TASK predicts that rhombohedral perovskite mercury titanate (R3c) has a calculated smallest vertical gap minus fundamental gap at the TASK level of 0.00 eV.